Simulation summary

r2SCAN+rVV10 with HSE06 band edges run on Fm3̄m ThP(100)/P4̄3n Ag₃PO₄(100) (remark: this method failed a lab check: a barrier's change between two metals on one substrate) finished: electron barrier = 0.231 eV, hole barrier = 1.54 eV
r2SCAN+rVV10 with HSE06 band edges run on Fm3̄m Pb(100)/P2₁/c As₂S₃(010) (remark: this method failed a lab check: a barrier's change between two metals on one substrate) finished: electron barrier = 0.776 eV, hole barrier = 1.93 eV
r2SCAN+rVV10 with HSE06 band edges run on Fm-3m HoS(100) on Cmcm Gd3NbO7(010) (remark: this method failed a lab check: a barrier's change between two metals on one substrate; 4f levels left out) finished: electron barrier = 0.728 eV, hole barrier = 3.53 eV
r2SCAN+rVV10 with HSE06 band edges run on P6₃/mmc CuS(0001)/Pm3̄m SrTiO₃(100) (remark: this method failed a lab check: a barrier's change between two metals on one substrate) finished: electron barrier = 0.228 eV, hole barrier = 3.11 eV
r2SCAN+rVV10 with HSE06 band edges run on P4₂/mnm TaO₂(101)/Fd3̄m ZnAl₂O₄(111), coincidence cell 2 (remark: this method failed a lab check: a barrier's change between two metals on one substrate) finished: electron barrier = 1.48 eV, hole barrier = 4.56 eV
r2SCAN with HSE06 band edges run on Zn on Ga2AsSb(001) (remark: this method failed a lab check: a barrier's change between two contacts on one III–V crystal; this method failed a lab check: a barrier's change between two nitrides or other such compounds on Si or Ge) finished: electron barrier = 0.364 eV, hole barrier = 0.0478 eV
r2SCAN+rVV10 with HSE06 band edges run on R3̄m B₁₃C₂(011̄2)/F4̄3m ZnS(110) (remark: this method failed a lab check: a barrier's change between two metals on one substrate) finished: electron barrier = 2.06 eV, hole barrier = 1.35 eV
r2SCAN+rVV10 with HSE06 band edges run on Fm3̄m Rh(111)/P6₃mc CdS(101̄0) (remark: this method failed a lab check: a barrier's change between two metals on one substrate) finished: electron barrier = 0.352 eV, hole barrier = 1.84 eV; vs lab value: Rh on CdS: Schottky barrier for electrons = 0.75 eV (in hydrogen)
r2SCAN+rVV10 with HSE06 band edges run on Fm3̄m YB₁₂(100)/P4/mmm TlAlF₄(001) (remark: this method failed a lab check: a barrier's change between two metals on one substrate) finished: electron barrier = 1.53 eV, hole barrier = 3.74 eV
r2SCAN with hybrid band edges run on amorphous In0.8Ta0.2O1.7 on GaN (remark: a learned potential made the glass; this method failed a lab check: barrier for electrons) finished: electron barrier = -0.873 eV
r2SCAN+rVV10 with HSE06 band edges run on P2₁2₁2 Pd₇Se₄(100)/I4̄2m Cu₂WS₄(001) (remark: this method failed a lab check: a barrier's change between two metals on one substrate) finished: electron barrier = 0.714 eV, hole barrier = 1.59 eV
r2SCAN+rVV10 with HSE06 band edges run on Fm-3m Au(111) on Fm-3m Cs2ZrCl6(111) (remark: this method failed a lab check: a barrier's change between two metals on one substrate) finished: electron barrier = 1.70 eV, hole barrier = 3.22 eV
r2SCAN+rVV10 with HSE06 band edges run on Fm3̄m Ag(110)/Fddd Ag₂SO₄(011), coincidence cell 2 (remark: this method failed a lab check: a barrier's change between two metals on one substrate) finished: electron barrier = 1.54 eV, hole barrier = 1.63 eV
r2SCAN+rVV10 with HSE06 band edges run on R3m NiS(022̄1)/F4̄3m AlP(110) (remark: this method failed a lab check: a barrier's change between two metals on one substrate) finished: electron barrier = 0.802 eV, hole barrier = 1.46 eV
r2SCAN+rVV10 with HSE06 band edges run on Pnma NiGe(101) on R3c Ag3AsS3(11-20) (remark: this method failed a lab check: a barrier's change between two metals on one substrate) finished: electron barrier = 1.24 eV, hole barrier = 0.538 eV
r2SCAN with HSE06 band edges run on Ta contact to BAs(110) (remark: this method failed a lab check: a barrier's change between two contacts on one III–V crystal; this method failed a lab check: a barrier's change between two nitrides or other such compounds on Si or Ge) finished: electron barrier = 1.02 eV, hole barrier = 0.742 eV
r2SCAN+rVV10 with HSE06 band edges run on Im3̄m Ta(110)/Pnma LaGaO₃(100) (remark: this method failed a lab check: a barrier's change between two metals on one substrate) finished: electron barrier = 1.22 eV, hole barrier = 4.28 eV
r2SCAN+rVV10 with HSE06 band edges run on Pm3̄m TiRu(110)/Pbcn CaNb₂O₆(010) (remark: this method failed a lab check: a barrier's change between two metals on one substrate) finished: electron barrier = 0.836 eV, hole barrier = 4.45 eV
r2SCAN+rVV10 with HSE06 band edges run on I4/m Ta₄N₅(100)/F4̄3m SiC(100) (remark: this method failed a lab check: a barrier's change between two metals on one substrate) finished: electron barrier = 0.789 eV, hole barrier = 1.43 eV
r2SCAN with HSE06 band edges run on Er contact to AlGaSb₂(001) (remark: this method failed a lab check: a barrier's change between two contacts on one III–V crystal; this method failed a lab check: a barrier's change between two nitrides or other such compounds on Si or Ge; 4f levels left out) finished: electron barrier = 0.00780 eV, hole barrier = 0.840 eV
r2SCAN+rVV10 with HSE06 band edges run on I4/mmm VNi₃(101)/Pm3̄m LaAlO₃(110) (remark: this method failed a lab check: a barrier's change between two metals on one substrate) finished: electron barrier = 1.16 eV, hole barrier = 3.71 eV
r2SCAN+rVV10 with HSE06 band edges run on R3̄m As(0001)/P3̄m1 MgBr₂(0001) (remark: this method failed a lab check: a barrier's change between two metals on one substrate) finished: electron barrier = 1.94 eV, hole barrier = 3.52 eV
r2SCAN+rVV10 with HSE06 band edges run on Fm3̄m Pt(111)/R3̄m RbLaO₂(0001) (remark: this method failed a lab check: a barrier's change between two metals on one substrate) finished: electron barrier = 4.06 eV, hole barrier = 0.687 eV
r2SCAN+rVV10 with HSE06 band edges run on Y(0001) on top of fluorite-type CaF₂(110) finished: electron barrier = 2.30 eV